Q: What does r2SCAN+rVV10 give for TlTeS (P21)?
A: The ρ_calc is 6.37 g/cm3, the signed distance to the hull of all other phases (positive above) is 100 meV atom⁻¹ and the atomisation energy per atom is 2.77 eV/atom.

Q: What does r2SCAN give for Pb2PtO6 (No. 58)?
A: The ρ_calc is 10.10 g/cm3, the signed distance to the hull of all other phases (positive above) is 36 meV atom⁻¹, the atomisation energy per atom is 4.01 eV/atom and the density of states at the Fermi energy is 0.02 per eV per atom.

Task: estimate the r2SCAN+rVV10 result for BaZnBiF (No. 129).
Answer: ρ_calc 7.28 g/cm3, signed distance to the hull of all other phases (positive above) -19 meV atom⁻¹, atomisation energy per atom 3.76 eV/atom and density of states at the Fermi energy 0.07 per eV per atom

Q: What does r2SCAN give for GdTl3 (Pm-3m)?
A: The ρ_calc is 11.94 g/cm3, the signed distance to the hull of all other phases (positive above) is -20 meV atom⁻¹, the atomisation energy per atom is 2.87 eV/atom and the density of states at the Fermi energy is 0.52 per eV per atom.

Q: What does r2SCAN give for RbGe (No. 142)?
A: The ρ_calc is 3.77 g/cm3, the signed distance to the hull of all other phases (positive above) is 10 meV atom⁻¹ and the atomisation energy per atom is 2.58 eV/atom.
Measurements on RbGe (cubic, P-43n) find a density of 3.63 g/cm³.

Task: estimate the r2SCAN result for Ir2NbAl (No. 123).
Answer: ρ_calc 14.30 g/cm3, signed distance to the hull of all other phases (positive above) -19 meV atom⁻¹, atomisation energy per atom 6.94 eV/atom and density of states at the Fermi energy 0.42 per eV per atom

Task: estimate the r2SCAN result for TiNiSb (No. 216).
Answer: ρ_calc 7.32 g/cm3, signed distance to the hull of all other phases (positive above) 52 meV atom⁻¹, atomisation energy per atom 4.52 eV/atom and density of states at the Fermi energy 0.73 per eV per atom

Q: What does vdW-DF3-opt2 give for Sn2O3 (No. 14)?
A: The ρ_calc is 6.17 g/cm3 and the signed distance to the hull of all other phases (positive above) is 1 meV atom⁻¹.

Task: estimate the r2SCAN result for Tb3MgHg2 (No. 65).
Answer: ρ_calc 9.67 g/cm3, signed distance to the hull of all other phases (positive above) 35 meV atom⁻¹ and density of states at the Fermi energy 0.72 per eV per atom

Task: estimate the r2SCAN result for BaY2NiO5 (No. 71).
Answer: ρ_calc 6.15 g/cm3, signed distance to the hull of all other phases (positive above) 12 meV atom⁻¹ and atomisation energy per atom 6.29 eV/atom

Q: What does r2SCAN give for GaTi4N3 (No. 194)?
A: The ρ_calc is 5.64 g/cm3, the signed distance to the hull of all other phases (positive above) is -19 meV atom⁻¹, the atomisation energy per atom is 6.14 eV/atom and the density of states at the Fermi energy is 0.18 per eV per atom.

Q: What does PBEsol give for Ti2Si (No. 140)?
A: The ρ_calc is 4.53 g/cm3, the signed distance to the hull of all other phases (positive above) is 8 meV atom⁻¹ and the density of states at the Fermi energy is 0.47 per eV per atom.